Task: estimate the r2SCAN+rVV10 result for AgNb2F12 (space group P-1).
Answer: volume per atom 13.9 Å3/atom

Task: estimate the r2SCAN+U result for Sr3CrSn2O9 (space group C2/m) (remark: has imaginary modes; without LO-TO splitting).
Answer: highest-frequency Γ mode without LO–TO splitting 835 1/cm

Q: What does r²SCAN give for MgZn7O8 (space group Cm)?
A: The ε_inf is 4.06, the ε_ionic is 4.45, the optical index n is 2.01, the n_max − n_min is 0.015, the reflectance in the transparent region below the gap is 0.113 and the α_e is 22.8 Å³ per formula unit.

Task: estimate the r2SCAN+U and HSE06 result for Y2FeSbO7 (space group Imma).
Answer: ε_inf 4.20, ε_ionic 17.6, optical index n 2.05, n_max − n_min 0.077, reflectance in the transparent region below the gap 0.118 and α_e 16.5 Å³ per formula unit

Experimentally, CdPtF6 (R-3) has a density of 6.28 g/cm³ (LiSbF6 type, powder).
Task: estimate the r²SCAN result for CdPtF6 (space group R-3).
Answer: E above hull 0.0 meV/atom, cohesive energy 3.43 eV atom⁻¹, D_calc 6.34 g/cm^3 and heat of formation with spin-orbit effects included -1.941 eV atom⁻¹

Q: What does r2SCAN+SOC give for holes in Sr(OH)2 (space group Pnma)?
A: The Seebeck coefficient at 600 K and a carrier concentration of 1e+18 cm⁻³ is 794 μV K⁻¹, the Seebeck coefficient at 600 K and a carrier concentration of 1e+19 cm⁻³ is 596 μV K⁻¹, the Seebeck coefficient at 600 K and a carrier concentration of 1e+20 cm⁻³ is 398 μV K⁻¹ and the Seebeck coefficient at 600 K and a carrier concentration of 1e+21 cm⁻³ is 205 μV K⁻¹.

Task: estimate the r2SCAN+rVV10 result for Pd(NO3)2 (space group P21/c).
Answer: rate of change of the top mode's frequency with pressure -1.0 cm-1/GPa, Grüneisen parameter γ_i of the highest-wavenumber mode -0.02, minimum of −∂ln ω_i/∂ln V over modes with ω_i ≥ 50 cm-1 -0.06 and incompressibility 27 GPa

Task: estimate the HSE06+SOC result for BiSbTe3 (space group P21/m).
Answer: n_i(300 K) 6.1e+16 cm^-3, n_i(600 K) 4.8e+18 cm^-3 and n_i(900 K) 2.7e+19 cm^-3